non-crystalline In–Ga–Zn oxide with [In]:[Ga]:[Zn] = 1:2:1, In atom (bonded to 5 O; 3.96 Å from the defect) at an O vacancy with one H 3.9 Å away (charge -1; as H on metal; the missing O was bonded to 2 Ga and 1 Zn; the metals nearest to the vacant site are Ga at 1.3 Å, Ga at 2.1 Å, In at 2.1 Å, Ga at 3.3 Å and Ga at 3.4 Å) by r²SCAN (remark: not checked against measurements; a learned potential made the glass; metals trap two of the electrons, and in HSE06 such forms are almost never as stable as charge +1; without the cell's charged background, about 0.2 eV higher per unit of positive charge; with the core hole its sign may differ) → ΔE_B(In 1s, initial state) with respect to the pristine-film In average 0.39 eV, In 1s binding energy shift without final-state effects, relative to the same atom in the absence of the defect 0.01 eV
cubic Y₂O₃ (Ia3̄), defect pair of a nitrogen atom occupying an oxygen lattice site and an yttrium vacancy (N_O–V_Y), charge -3, spin 1/2, on the Y site with 6 O at a mean 2.28 Å, about C1 symmetry, nucleus: Y with 1 N at 2.23 Å and 5 O at 2.23 to 2.43 Å, 2.23 Å from the atom with the most spin by r²SCAN on HSE06 geometries (remark: the isotropic part lacks core polarization) → isotropic hyperfine constant a of yttrium-89 10.6 MHz, axial component b of the ⁸⁹Y hyperfine tensor (where A∥ = a + 2b) -0.58 MHz
polar orthorhombic (Pca21) HfO2 with Mg on 6.25% of the cation sites and compensating vacancies on 3.12% of the O sites, clamped to the polar phase's (111) plane at +2% biaxial strain, in its own lowest orientation, one quasi-random Hf30Mg2O62 cell by r²SCAN+rVV10 → mean Bader net atomic charge on magnesium 1.76 e, mean Bader net atomic charge on hafnium 2.73 e, mean Bader net atomic charge on oxygen -1.38 e
reaction Ir(Cp)* + O* → Ir(cyclo[CCHCHCHCH])* + OH* on Ir(100) by RPBE//rev-vdW-DF2 (remark: this method puts whole depositions too far uphill; an adsorbate's ring lies on the surface, and has nearly left its metal) → reaction energy E_rxn, non-interacting separate adsorbates 0.85 eV
TS of the protolysis SiHCl₂OCH₃(g) + CH₃OH(g) → SiHCl(OCH₃)₂(g) + HCl(g), via the spin-singlet route by ωB97X-D3(BJ) → bond-forming H···Cl distance 1.84 Å, H–Cl Mayer bond order (forming bond) 0.28
reaction Al(iPr-amd)* → Al* + iPr-amd* on Al/Cu-terminated η2-CuAl(001) (axes b < c < a), iPr-amd: N,N'-diisopropylacetamidinate by optB88-vdW//rev-vdW-DF2 (remark: the same calculation in rev-vdW-DF2 missed its lab check) → transition-state energy relative to the adsorbed reactant 0.60 eV
adsorbate-free buckled-dimer Si(100)-p(2×2) surface, one impact of a neutral 75 eV Ar atom, perpendicular incidence, impact site 0.1 Å from the centre of the largest hollow among the top atoms, path missing Si (1.4 Å below the top) by 2.00 Å and Si (2.7 Å below the top) by 0.10 Å, slab temperature 0 K, depth origin at the host's highest atom, increasing downward by r²SCAN molecular dynamics (remark: one trajectory, not a mean) → net potential-energy increase ΔE_p after 22.2 fs 34.15 eV, net potential-energy increase ΔE_p after 23.1 fs 29.31 eV, net potential-energy increase ΔE_p after 141.1 fs 19.14 eV, net potential-energy increase ΔE_p after 290.4 fs 15.10 eV, net potential-energy increase ΔE_p after 494.4 fs 12.17 eV, net potential-energy increase ΔE_p after 623.4 fs 10.94 eV
a-In-Zn-O (cation ratio In:Zn = 5:1), Zn atom (bonded to 5 O; 3.18 Å from the defect) at an O vacancy (charge +2; the missing O was bonded to 3 In and 1 Zn; nearest metals Zn at 1.3 Å, In at 2.3 Å, In at 2.4 Å, In at 2.9 Å and Zn at 3.2 Å) by r²SCAN (remark: such values missed their lab check; a learned potential made the glass; includes a lasting rearrangement of the glass) → nuclear quadrupole coupling constant C_Q of ⁶⁷Zn 13.2 MHz, asymmetry η_Q of the quadrupole coupling tensor 0.64